First-principles data

the gas-phase reaction ZnHEt → Zn + C2H6 was studied in r2SCAN-D4//PBE0-D3(BJ) (remark: not checked against measurements), where its enthalpy of reaction at 298 K equals -31.1 kJ/mol. Within r2SCAN-D4//PBE0-D3(BJ), the gas-phase reaction Al(N(CH3)2)2(acac) → Al(CH3C(O)CHC(CH2)O)(N(CH3)2) + HN(CH3)2 (acac: acetylacetonate) (remark: not checked against measurements) is found to have an enthalpy of reaction at 298 K of 189.3 kJ/mol.